Relaxed structures from a DFT study of interstitial H in amorphous In-Hf-Zn oxide (In:Hf:Zn = 3:1:2)

They can include metastable forms and reference structures, such as a clean host or a free molecule. Learned potentials proposed many of the starting structures, and made any amorphous part.

A periodic cell (HHf10In30O85Zn20, charge -1), relaxed in HSE06:
146
Lattice="12.2114 0 0 0 12.2114 0 0 0 12.2114" pbc="T T T"
O 1.299 8.836 0.025
O 9.798 0.598 0.23
O 3.79 10.669 0.192
O 0.684 11.84 0.267
O 3.952 1.508 0.369
O 8.893 5.212 0.397
Zn 5.08 12.118 0.439
Zn 7.531 10.175 0.635
O 7.461 2.722 0.831
In 9.28 7.753 0.775
O 9.409 9.871 0.92
Zn 7.988 0.74 0.973
In 1.857 1.358 0.963
In 6.083 6.764 0.992
O 4.188 7.647 1.01
O 11.635 5.197 1.147
O 1.927 6.3 1.074
In 0.205 7.34 1.111
Zn 4.951 9.419 1.081
Zn 10.747 1.93 1.19
Hf 5.423 2.714 1.313
In 1.895 10.414 1.267
O 2.333 3.43 1.417
O 6.208 4.779 1.634
O 6.033 0.836 1.912
Zn 0.552 4.035 2.052
O 7.758 7.329 2.129
O 0.191 1.976 2.182
In 8.431 4.237 2.246
O 10.908 8.007 2.262
O 6.337 9.887 2.391
O 8.459 11.875 2.63
O 2.207 12.051 2.555
In 3.05 7.026 2.672
O 9.76 2.676 2.8
O 1.889 8.864 2.771
Zn 9.702 10.282 2.844
O 4.881 2.888 3.254
O 3.695 5.239 3.337
O 5.338 7.27 3.529
In 6.65 11.638 3.573
In 2.824 3.45 3.706
Zn 5.584 5.072 3.693
O 9.771 5.351 3.684
O 10.943 11.489 3.744
In 0.474 0.513 3.813
Hf 7.007 8.388 3.797
Zn 9.564 0.861 3.871
O 0.7 4.507 4.002
O 7.292 4.061 4.111
In 10.566 7.341 4.136
O 9.02 8.801 4.143
In 11.024 3.634 4.292
Zn 3.315 12.172 4.425
O 2.147 1.653 4.518
O 5.208 0.322 4.713
In 6.25 2.204 4.725
O 2.331 7.094 4.833
Hf 1.817 9.201 4.814
O 3.587 10.146 4.82
O 7.905 0.911 4.994
O 11.236 1.655 5.001
O 6.75 9.964 5.097
Zn 4.244 6.878 5.197
O 11.958 8.605 5.154
O 1.079 11.099 5.174
In 8.477 5.245 5.396
Zn 11.252 10.602 5.522
O 7.368 7.218 5.551
O 3.046 3.916 5.82
O 5.397 5.464 5.866
In 1.485 5.34 6.006
O 9.882 6.82 6.074
O 10.04 3.824 6.188
In 5.051 10.297 6.285
O 9.392 10.431 6.279
O 4.89 8.071 6.638
Hf 8.775 8.532 6.582
O 3.271 0.343 6.716
In 2.163 2.168 6.688
O 5.881 2.683 6.673
O 0.549 3.529 6.724
In 8.151 12.009 6.77
O 1.911 8.851 6.894
Hf 11.282 2.079 7.088
Zn 4.464 4.128 7.106
In 12.117 8.258 7.314
O 8.001 5.167 7.429
O 0.048 6.099 7.394
Hf 6.274 6.542 7.368
In 1.741 11.232 7.449
O 9.781 0.816 7.526
O 0.649 0.928 7.495
O 11.972 10.457 7.476
O 6.228 11.602 7.467
In 4.936 1.055 7.758
In 10.385 5.12 7.837
O 2.719 6.234 7.77
O 10.164 8.518 8.022
O 3.769 10.191 7.98
O 7.511 8.047 8.118
Hf 3.468 8.123 8.143
In 7.187 3.407 8.303
O 3.577 2.627 8.439
O 5.642 4.821 8.557
In 10.527 11.223 8.732
O 10.957 3.169 8.823
O 6.714 1.504 8.915
O 5.213 7.286 9.042
O 8.47 11.07 8.954
In 1.282 5.993 9.285
O 0.393 7.881 9.405
O 10.307 5.884 9.716
O 1.793 11.071 9.651
Hf 6.879 11.86 9.771
O 4.661 0.286 9.939
O 11.268 0.62 9.902
O 5.931 10.013 9.912
O 8.389 3.589 10.003
In 10.434 8.023 9.998
O 3.092 8.588 10.091
In 3.832 10.573 10.126
Zn 0.158 2.875 10.187
Zn 4.775 5.468 10.172
Hf 6.737 8.201 10.18
In 9.66 1.866 10.372
Zn 0.874 9.478 10.424
H 8.277 0.836 10.523
In 3.803 2.166 10.496
O 11.102 10.05 10.492
Zn 0.78 0.18 10.588
O 2.977 5.756 10.725
O 0.523 4.757 10.752
O 8.587 8.116 10.923
O 1.71 1.966 10.97
O 6.369 6.197 11.17
O 5.172 3.533 11.449
In 7.245 4.289 11.533
Hf 10.719 5.048 11.57
O 10.852 3.019 11.693
Zn 2.874 7.539 11.739
O 10.957 7.166 11.86
O 6.876 11.745 11.864
Zn 10.598 11.129 12.023
Zn 2.098 4.71 12.128
O 6.403 8.688 12.169

A periodic cell (HHf10In30O85Zn20, charge -1), relaxed in r2SCAN:
146
Lattice="12.2114 0 0 0 12.2114 0 0 0 12.2114" pbc="T T T"
O 1.276 8.795 0.005
O 9.693 0.594 0.145
O 3.764 10.665 0.256
O 0.526 11.758 0.278
O 3.983 1.499 0.411
O 8.87 5.24 0.394
Zn 7.552 10.197 0.625
Zn 5.03 12.103 0.675
O 7.431 2.713 0.841
In 9.263 7.706 0.762
O 9.425 9.858 0.893
In 1.843 1.337 0.957
O 1.923 6.265 1.04
In 6.059 6.769 1.039
O 4.162 7.664 1.029
Zn 7.945 0.773 1.078
O 11.56 5.18 1.142
In 0.174 7.281 1.116
Zn 4.945 9.423 1.137
Zn 10.706 1.917 1.173
Hf 5.401 2.769 1.308
In 1.827 10.366 1.276
O 2.297 3.414 1.394
O 6.206 4.782 1.669
Zn 0.497 3.992 1.964
O 6.065 0.876 2.082
O 0.16 1.927 2.165
O 7.774 7.314 2.169
In 8.411 4.271 2.265
O 10.888 8.034 2.272
O 6.368 9.851 2.417
O 2.198 12.025 2.522
O 8.538 11.838 2.605
In 3.013 7.01 2.68
O 9.745 2.675 2.764
O 1.825 8.831 2.786
Zn 9.777 10.219 2.821
O 4.747 2.874 3.196
O 3.715 5.235 3.301
O 5.358 7.254 3.543
In 6.763 11.532 3.632
In 2.744 3.486 3.683
O 9.732 5.36 3.694
In 0.475 0.501 3.831
Zn 9.612 0.874 3.839
Zn 5.565 5.074 3.778
Hf 7.032 8.349 3.835
O 10.944 11.436 3.809
O 0.722 4.549 3.9
O 7.234 4.014 4.131
In 10.568 7.352 4.162
O 9.047 8.862 4.211
In 11.051 3.659 4.266
Zn 3.3 12.099 4.414
O 2.182 1.625 4.494
In 6.151 2.063 4.464
O 5.219 0.123 4.748
O 2.365 7.096 4.848
Hf 1.822 9.2 4.831
O 3.619 10.07 4.828
O 7.89 0.929 4.876
O 11.219 1.659 4.958
Zn 4.291 6.935 5.228
O 11.955 8.658 5.172
O 6.806 9.914 5.188
O 1.151 11.123 5.18
In 8.463 5.196 5.438
O 7.392 7.198 5.555
Zn 11.201 10.631 5.587
O 3.089 3.948 5.804
O 5.408 5.467 5.921
In 1.527 5.372 5.979
O 9.917 6.869 6.096
O 10.057 3.847 6.153
In 5.089 10.389 6.311
O 5.495 2.511 6.41
O 0.566 3.54 6.532
O 9.284 10.549 6.541
In 2.215 2.182 6.634
Hf 8.733 8.587 6.598
O 3.307 0.309 6.72
H 6.416 2.715 6.734
O 4.942 8.09 6.66
In 8.159 0.113 6.765
O 1.925 8.84 6.92
Hf 11.347 2.15 7.079
Zn 4.41 4.21 7.225
In 12.103 8.261 7.318
O 0.094 6.105 7.394
Hf 6.35 6.494 7.416
O 11.974 10.475 7.446
O 9.95 0.769 7.468
O 0.708 0.972 7.481
O 8.127 5.366 7.521
In 1.754 11.237 7.451
O 6.351 11.723 7.636
In 10.396 5.193 7.798
O 2.783 6.191 7.766
In 4.845 1.049 7.907
O 10.143 8.573 8.041
O 3.828 10.19 8.006
Hf 3.514 8.104 8.118
O 7.478 8.157 8.137
In 7.586 3.263 8.356
O 3.518 2.686 8.465
O 5.789 4.719 8.57
In 10.529 11.272 8.713
O 11.053 3.269 8.754
O 5.237 7.225 9.054
In 1.307 5.962 9.287
O 6.351 1.697 9.4
O 0.378 7.856 9.411
O 8.655 12.002 9.634
O 10.254 5.874 9.725
O 1.75 10.998 9.652
O 11.385 0.71 9.859
O 5.971 10.046 9.933
Hf 6.697 11.957 9.915
O 4.474 0.207 9.981
In 10.424 8.002 9.999
Zn 4.806 5.411 10.13
O 3.127 8.513 10.094
Zn 0.142 2.801 10.177
O 8.545 3.427 10.231
Hf 6.713 8.192 10.207
In 3.779 10.492 10.194
Zn 0.808 9.451 10.432
O 11.053 10.075 10.448
In 9.638 1.643 10.468
In 3.851 2.191 10.531
Zn 0.825 0.143 10.611
O 3.001 5.708 10.706
O 0.513 4.725 10.758
O 8.565 8.141 10.911
O 1.733 1.918 11.013
O 6.365 6.211 11.202
O 5.105 3.626 11.529
In 7.22 4.29 11.538
Hf 10.679 4.971 11.522
O 10.905 2.952 11.706
Zn 2.864 7.482 11.743
O 10.941 7.13 11.848
O 6.8 11.827 11.966
Zn 2.103 4.662 12.093
Zn 10.655 11.108 12.063
O 6.393 8.716 12.198

A periodic cell (HHf10In30O85Zn20, charge -1), relaxed in HSE06:
146
Lattice="12.2114 0 0 0 12.2114 0 0 0 12.2114" pbc="T T T"
O 1.278 8.797 0.018
O 9.69 0.61 0.138
O 3.77 10.65 0.262
O 0.551 11.752 0.266
O 3.98 1.501 0.406
O 8.873 5.2 0.397
Zn 7.543 10.191 0.621
Zn 5.027 12.104 0.653
In 9.28 7.746 0.772
O 7.416 2.724 0.852
O 9.428 9.88 0.911
In 1.848 1.347 0.957
In 6.084 6.759 1.009
O 4.183 7.628 1.027
Zn 7.934 0.78 1.068
O 11.594 5.174 1.127
O 1.926 6.274 1.062
In 0.179 7.272 1.096
Zn 4.944 9.394 1.13
Zn 10.711 1.932 1.162
Hf 5.391 2.77 1.31
In 1.839 10.374 1.277
O 2.314 3.417 1.407
O 6.198 4.793 1.68
Zn 0.522 3.997 1.989
O 6.043 0.886 2.069
O 7.774 7.33 2.141
O 0.166 1.925 2.151
In 8.404 4.265 2.264
O 10.91 8.003 2.267
O 6.367 9.86 2.4
O 2.177 12.038 2.517
O 8.506 11.865 2.612
In 3.027 7.018 2.682
O 9.746 2.683 2.757
O 1.881 8.851 2.793
Zn 9.742 10.269 2.841
O 4.764 2.903 3.211
O 3.691 5.256 3.363
O 5.349 7.264 3.544
In 6.734 11.537 3.622
In 2.756 3.487 3.712
O 9.723 5.364 3.683
In 0.475 0.517 3.831
Zn 5.57 5.066 3.757
Hf 7.022 8.351 3.824
O 10.928 11.475 3.822
Zn 9.597 0.894 3.852
O 0.714 4.517 3.93
O 7.254 4.01 4.131
In 11.028 3.676 4.247
In 10.555 7.372 4.152
O 9.037 8.872 4.187
Zn 3.29 12.105 4.441
O 2.179 1.634 4.507
In 6.158 2.067 4.467
O 5.212 0.145 4.724
Hf 1.816 9.202 4.838
O 7.88 0.924 4.894
O 11.24 1.699 4.947
O 2.344 7.101 4.867
O 3.604 10.088 4.86
Zn 4.28 6.9 5.224
O 11.951 8.66 5.176
O 6.767 9.918 5.15
O 1.131 11.125 5.173
In 8.472 5.202 5.432
O 7.393 7.205 5.546
Zn 11.188 10.641 5.596
O 3.08 3.945 5.825
O 5.424 5.452 5.912
In 1.527 5.37 6.01
O 10.086 3.87 6.144
O 9.914 6.865 6.06
In 5.091 10.362 6.313
O 5.491 2.477 6.407
O 9.252 10.527 6.54
O 0.598 3.551 6.616
Hf 8.741 8.566 6.602
O 3.288 0.301 6.736
In 2.215 2.178 6.655
H 6.408 2.648 6.737
O 4.935 8.064 6.657
In 8.171 0.118 6.782
O 1.917 8.869 6.936
Hf 11.348 2.167 7.061
Zn 4.448 4.168 7.203
In 12.109 8.264 7.322
O 9.998 0.727 7.42
O 0.078 6.113 7.399
Hf 6.35 6.482 7.409
In 1.732 11.237 7.446
O 0.701 0.972 7.476
O 8.135 5.365 7.501
O 11.958 10.47 7.458
O 6.355 11.724 7.626
In 10.392 5.188 7.809
O 2.752 6.215 7.78
In 4.836 1.021 7.906
O 10.152 8.521 8.031
O 3.856 10.178 8.007
Hf 3.516 8.107 8.118
O 7.484 8.137 8.139
In 7.588 3.225 8.339
O 3.529 2.651 8.471
O 5.787 4.723 8.558
In 10.553 11.305 8.729
O 11.014 3.248 8.752
O 5.243 7.229 9.053
In 1.298 5.978 9.293
O 6.303 1.686 9.413
O 0.37 7.858 9.419
O 1.756 10.991 9.64
O 8.656 12.046 9.603
O 10.252 5.869 9.73
O 11.391 0.71 9.887
O 5.991 10.043 9.931
Hf 6.696 11.961 9.906
O 4.471 0.18 9.991
In 10.417 7.997 9.995
Zn 4.809 5.422 10.122
O 3.132 8.515 10.096
Zn 0.14 2.806 10.174
O 8.506 3.388 10.223
Hf 6.725 8.19 10.198
In 3.783 10.478 10.185
Zn 0.802 9.454 10.44
O 11.04 10.076 10.438
In 9.647 1.655 10.466
In 3.88 2.172 10.525
Zn 0.858 0.154 10.606
O 0.514 4.728 10.74
O 2.998 5.716 10.707
O 8.575 8.155 10.923
O 1.752 1.926 11.014
O 6.388 6.191 11.19
O 5.112 3.615 11.53
In 7.224 4.271 11.533
Hf 10.682 4.98 11.533
O 10.9 2.964 11.693
Zn 2.872 7.483 11.749
O 10.929 7.136 11.852
O 6.806 11.826 11.956
Zn 2.1 4.673 12.097
Zn 10.657 11.123 12.055
O 6.392 8.704 12.184

A periodic cell (HHf10In30O85Zn20, charge -1), relaxed in r2SCAN:
146
Lattice="12.2114 0 0 0 12.2114 0 0 0 12.2114" pbc="T T T"
O 6.401 8.722 0.045
O 1.29 8.768 0.024
O 3.775 10.678 0.152
O 0.809 11.85 0.262
O 3.967 1.525 0.369
O 8.872 5.292 0.535
Zn 5.024 12.11 0.504
In 9.201 7.631 0.754
O 9.334 9.779 0.824
Zn 7.467 10.226 0.785
O 7.408 2.699 0.944
Zn 7.904 0.773 0.977
In 1.873 1.324 0.952
Zn 10.713 1.815 1.089
O 11.565 5.109 1.075
O 1.885 6.238 1.086
In 0.135 7.25 1.083
O 4.12 7.689 1.062
Zn 4.906 9.45 1.113
In 6.007 6.793 1.168
In 1.871 10.362 1.272
Hf 5.376 2.695 1.435
O 2.301 3.384 1.433
O 6.203 4.761 1.693
O 5.947 0.794 1.981
Zn 0.465 3.947 1.982
O 0.128 1.885 2.151
O 7.74 7.359 2.231
O 10.852 8.016 2.255
In 8.411 4.212 2.353
O 6.24 9.872 2.514
O 8.441 11.75 2.47
O 2.256 11.998 2.587
In 2.981 6.975 2.696
Zn 9.775 10.172 2.726
O 9.76 2.604 2.754
O 1.845 8.833 2.798
O 3.726 5.18 3.261
O 4.894 2.814 3.392
O 5.358 7.215 3.577
In 6.644 11.691 3.563
Zn 9.556 0.795 3.712
In 2.802 3.419 3.69
O 9.777 5.319 3.728
O 10.9 11.428 3.722
In 0.465 0.468 3.801
Zn 5.556 5.01 3.805
O 0.695 4.467 3.937
Hf 6.993 8.401 3.879
O 7.248 4.066 4.228
In 10.549 7.34 4.154
O 9.027 8.836 4.216
In 11.027 3.564 4.281
Zn 3.304 12.089 4.399
O 2.141 1.614 4.519
O 7.832 0.894 4.728
O 2.36 7.045 4.84
Hf 1.838 9.181 4.83
O 5.194 0.079 4.894
O 3.619 10.04 4.86
O 11.2 1.581 5.023
O 1.103 11.081 5.147
In 6.109 2.255 5.167
O 11.955 8.607 5.16
Zn 4.286 6.893 5.252
O 6.873 9.903 5.307
In 8.457 5.276 5.453
Zn 11.225 10.584 5.511
O 7.353 7.191 5.596
O 3.058 3.924 5.815
In 1.462 5.317 5.914
O 5.354 5.407 6.026
O 9.88 6.862 6.121
O 10.006 3.792 6.162
In 5.114 10.428 6.311
H 8.633 2.833 6.489
O 9.37 10.558 6.466
In 8.18 0.097 6.609
O 0.505 3.51 6.644
Hf 8.704 8.624 6.593
In 2.177 2.168 6.656
O 4.926 8.047 6.691
O 3.265 0.318 6.759
O 7.77 2.485 6.827
O 1.95 8.787 6.92
Hf 11.324 2.034 7.122
O 0.11 6.099 7.343
In 12.108 8.251 7.31
Zn 4.143 4.445 7.406
Hf 6.33 6.525 7.448
O 12.022 10.444 7.413
O 0.692 0.933 7.536
In 1.768 11.22 7.464
O 9.851 0.737 7.592
In 4.944 1.225 7.633
O 8.095 5.289 7.565
O 6.466 11.775 7.684
In 10.427 5.155 7.765
O 2.835 6.106 7.808
O 10.145 8.627 8.034
O 3.86 10.187 7.981
O 7.473 8.149 8.142
Hf 3.505 8.104 8.156
O 3.512 2.783 8.448
In 7.442 3.501 8.638
In 10.507 11.127 8.642
O 5.733 4.713 8.669
O 10.907 3.173 8.793
O 5.234 7.204 9.095
In 1.279 5.94 9.284
O 0.454 7.864 9.377
O 7.567 1.563 9.605
O 10.433 5.911 9.64
O 1.823 11.08 9.654
O 4.772 0.452 9.779
O 11.252 0.613 9.85
O 8.74 11.143 9.809
Hf 6.918 11.83 9.845
O 5.931 10.017 9.941
In 10.456 8.014 9.996
O 3.15 8.611 10.102
In 3.867 10.648 10.103
Zn 0.127 2.804 10.18
In 9.588 1.804 10.33
Zn 4.785 5.412 10.277
Hf 6.695 8.181 10.275
O 8.658 3.88 10.359
Zn 0.926 9.454 10.43
O 11.184 10.002 10.439
In 3.78 2.225 10.501
Zn 0.701 0.119 10.611
O 0.484 4.702 10.739
O 2.959 5.735 10.751
O 8.559 7.991 10.881
O 1.708 1.944 10.951
O 6.29 6.251 11.315
O 5.161 3.573 11.495
Hf 10.58 4.95 11.468
Zn 10.018 11.008 11.617
O 10.889 2.933 11.678
In 7.186 4.356 11.733
Zn 2.863 7.522 11.736
O 10.903 7.081 11.834
O 6.803 11.781 11.915
Zn 2.013 4.667 12.12
O 9.598 0.623 12.207

A periodic cell (HHf10In30O85Zn20, charge -1), relaxed in HSE06:
146
Lattice="12.2114 0 0 0 12.2114 0 0 0 12.2114" pbc="T T T"
O 6.386 8.715 0.035
O 1.291 8.766 0.031
O 3.783 10.665 0.154
O 0.856 11.853 0.242
O 3.962 1.527 0.362
O 8.874 5.274 0.549
Zn 5.02 12.113 0.485
In 9.213 7.648 0.764
O 9.328 9.792 0.845
Zn 7.454 10.211 0.773
Zn 7.896 0.779 0.967
In 1.878 1.328 0.954
O 7.398 2.71 0.961
O 11.597 5.091 1.042
Zn 10.715 1.829 1.079
O 1.88 6.241 1.109
In 0.133 7.235 1.059
O 4.128 7.664 1.07
Zn 4.901 9.43 1.122
In 6.017 6.792 1.151
In 1.882 10.366 1.266
Hf 5.37 2.697 1.433
O 2.31 3.383 1.447
O 6.184 4.769 1.692
O 5.926 0.798 1.975
Zn 0.477 3.945 2.005
O 0.133 1.874 2.139
O 7.733 7.373 2.209
O 10.865 7.966 2.248
In 8.414 4.21 2.359
O 6.246 9.884 2.512
O 8.425 11.787 2.485
O 2.234 11.999 2.586
In 2.979 6.978 2.7
Zn 9.736 10.218 2.746
O 9.766 2.617 2.755
O 1.879 8.848 2.798
O 3.702 5.2 3.327
O 4.902 2.828 3.396
O 5.361 7.212 3.576
In 6.626 11.71 3.552
Zn 9.542 0.819 3.727
In 2.813 3.416 3.707
O 9.772 5.322 3.731
O 10.891 11.456 3.734
In 0.462 0.48 3.803
Zn 5.563 5 3.777
Hf 6.985 8.4 3.876
O 0.679 4.448 3.958
O 7.265 4.067 4.226
In 10.537 7.353 4.151
O 9.019 8.842 4.197
In 11.009 3.578 4.284
Zn 3.286 12.075 4.399
O 2.139 1.617 4.523
O 7.814 0.89 4.752
O 2.337 7.046 4.849
Hf 1.825 9.174 4.832
O 5.183 0.05 4.892
O 3.602 10.032 4.869
O 11.212 1.61 5.02
O 1.094 11.083 5.145
In 6.116 2.266 5.186
Zn 4.275 6.846 5.242
O 11.946 8.608 5.163
O 6.856 9.882 5.309
In 8.46 5.281 5.453
Zn 11.217 10.587 5.516
O 7.358 7.186 5.592
O 3.039 3.918 5.827
In 1.453 5.308 5.923
O 5.363 5.382 6.03
O 9.876 6.863 6.101
O 10.021 3.808 6.167
In 5.106 10.419 6.286
H 8.645 2.851 6.512
O 9.352 10.544 6.464
In 8.187 0.091 6.618
Hf 8.703 8.612 6.596
In 2.173 2.162 6.659
O 0.523 3.513 6.692
O 4.916 8.009 6.682
O 3.249 0.315 6.774
O 7.79 2.498 6.846
O 1.94 8.805 6.932
Hf 11.325 2.046 7.117
O 0.108 6.106 7.337
In 12.108 8.254 7.314
Zn 4.156 4.424 7.401
Hf 6.326 6.519 7.442
O 12.011 10.445 7.42
O 0.688 0.935 7.53
In 1.752 11.22 7.457
O 9.871 0.718 7.569
In 4.939 1.204 7.614
O 8.102 5.288 7.554
O 6.474 11.793 7.685
In 10.432 5.162 7.767
O 2.831 6.107 7.82
O 10.149 8.599 8.027
O 3.892 10.175 7.968
Hf 3.51 8.106 8.146
O 7.478 8.132 8.146
O 3.545 2.754 8.446
In 7.456 3.512 8.642
O 5.746 4.709 8.671
In 10.521 11.144 8.656
O 10.886 3.166 8.79
O 5.241 7.206 9.095
In 1.286 5.954 9.281
O 0.446 7.858 9.377
O 7.588 1.566 9.605
O 10.415 5.911 9.637
O 1.838 11.071 9.635
O 4.779 0.441 9.778
O 8.745 11.149 9.797
Hf 6.923 11.838 9.838
O 11.255 0.61 9.864
O 5.944 10.02 9.942
In 10.445 8.01 9.99
O 3.157 8.614 10.094
In 3.878 10.635 10.084
Zn 0.128 2.816 10.176
In 9.595 1.806 10.329
Zn 4.791 5.421 10.276
Hf 6.703 8.182 10.268
O 8.642 3.881 10.367
Zn 0.921 9.451 10.43
O 11.174 9.993 10.434
In 3.795 2.212 10.496
Zn 0.736 0.135 10.592
O 0.481 4.713 10.71
O 2.959 5.743 10.757
O 1.725 1.959 10.941
O 8.563 8.01 10.898
O 6.306 6.24 11.314
O 5.171 3.558 11.492
Hf 10.575 4.952 11.465
Zn 10.006 11.008 11.611
O 10.885 2.937 11.661
In 7.188 4.351 11.743
Zn 2.871 7.529 11.737
O 10.889 7.079 11.831
O 6.806 11.782 11.912
Zn 1.996 4.682 12.122
O 9.594 0.633 12.202

A periodic cell (Hf10In30O85Zn20), relaxed in r2SCAN:
145
Lattice="12.2114 0 0 0 12.2114 0 0 0 12.2114" pbc="T T T"
O 6.437 8.687 0.039
O 1.34 8.769 0.043
O 3.836 10.66 0.183
O 0.855 11.843 0.255
O 4.013 1.493 0.371
O 8.905 5.266 0.474
Zn 5.082 12.092 0.552
In 9.265 7.64 0.757
O 9.373 9.793 0.85
Zn 7.501 10.183 0.777
O 7.451 2.697 0.893
Zn 7.965 0.759 1.025
In 1.917 1.314 0.958
Zn 10.755 1.794 1.068
O 11.611 5.104 1.114
O 1.928 6.222 1.096
In 6.066 6.778 1.14
In 0.194 7.263 1.111
O 4.167 7.655 1.078
Zn 4.947 9.413 1.138
In 1.919 10.363 1.283
Hf 5.422 2.706 1.375
O 2.366 3.378 1.443
O 6.227 4.756 1.676
O 6.025 0.81 2.008
Zn 0.524 3.934 2
O 0.172 1.873 2.135
O 7.799 7.347 2.222
In 8.492 4.19 2.284
O 10.897 8.02 2.267
O 6.309 9.865 2.498
O 8.504 11.781 2.556
O 2.307 11.994 2.592
O 9.809 2.586 2.734
In 3.012 6.965 2.709
Zn 9.829 10.168 2.746
O 1.904 8.827 2.808
O 4.906 2.849 3.329
O 3.749 5.208 3.374
O 5.438 7.202 3.578
In 6.688 11.654 3.598
In 2.827 3.422 3.712
Zn 5.63 5.046 3.738
O 9.819 5.293 3.694
In 0.524 0.442 3.796
Zn 9.648 0.8 3.76
O 10.964 11.387 3.75
Hf 7.073 8.375 3.875
O 0.764 4.452 3.962
O 7.314 4.019 4.158
In 10.621 7.295 4.154
In 11.084 3.561 4.276
O 9.09 8.794 4.255
Zn 3.379 12.129 4.446
O 2.182 1.604 4.524
O 7.96 0.931 4.85
In 6.263 2.225 4.838
Hf 1.908 9.182 4.835
O 3.694 10.107 4.839
O 5.283 0.288 4.892
O 2.397 7.055 4.88
O 11.254 1.566 4.982
Zn 4.314 6.812 5.236
O 12.026 8.557 5.171
O 6.893 10.004 5.219
O 1.141 11.054 5.161
In 8.522 5.188 5.428
Zn 11.301 10.523 5.513
O 7.411 7.174 5.602
O 3.143 3.848 5.86
In 1.571 5.292 6.012
O 5.453 5.373 5.955
O 9.936 6.744 6.103
O 10.059 3.742 6.162
In 5.153 10.251 6.341
O 9.446 10.432 6.529
Hf 8.825 8.48 6.626
In 8.18 12.058 6.582
O 3.287 0.282 6.708
In 2.177 2.124 6.676
O 0.552 3.479 6.672
O 4.958 8.021 6.667
O 6.117 2.494 6.916
O 2.014 8.852 6.929
Hf 11.292 2.019 7.079
Zn 4.532 4.063 7.22
In 12.209 8.203 7.325
O 0.137 6.053 7.384
Hf 6.347 6.484 7.432
O 12.038 10.395 7.429
O 9.772 0.746 7.53
O 0.667 0.878 7.487
O 8.078 5.125 7.493
In 1.786 11.181 7.468
O 6.454 11.649 7.67
In 4.925 0.937 7.769
In 10.459 5.096 7.788
O 2.807 6.185 7.803
O 10.237 8.454 8.03
O 3.911 10.186 8.02
O 7.553 8.04 8.154
Hf 3.535 8.074 8.187
O 3.646 2.588 8.421
In 7.368 3.377 8.496
In 10.556 11.144 8.64
O 5.747 4.73 8.668
O 10.938 3.128 8.787
O 5.27 7.21 9.076
In 1.318 5.924 9.306
O 7.589 1.455 9.398
O 0.507 7.851 9.407
O 10.44 5.862 9.672
O 1.864 11.071 9.659
O 11.265 0.602 9.833
O 8.784 11.075 9.787
O 4.829 0.365 9.873
O 5.986 9.965 9.944
Hf 6.974 11.754 9.89
In 10.521 7.981 10.012
O 3.184 8.579 10.129
Zn 0.149 2.787 10.168
O 8.59 3.771 10.223
Zn 4.795 5.415 10.235
In 3.9 10.589 10.157
In 9.59 1.809 10.286
Hf 6.758 8.133 10.271
O 11.218 9.992 10.435
In 3.813 2.184 10.513
Zn 0.956 9.451 10.451
Zn 0.725 0.109 10.605
O 0.532 4.675 10.758
O 2.995 5.716 10.762
O 1.74 1.937 10.94
O 8.622 7.99 10.901
O 6.327 6.225 11.284
O 5.192 3.541 11.479
Hf 10.67 4.945 11.504
In 7.23 4.336 11.648
Zn 10.066 10.997 11.62
O 10.888 2.925 11.662
Zn 2.9 7.497 11.761
O 10.973 7.077 11.855
O 6.862 11.762 11.938
Zn 2.068 4.644 12.132
O 9.614 0.613 12.179
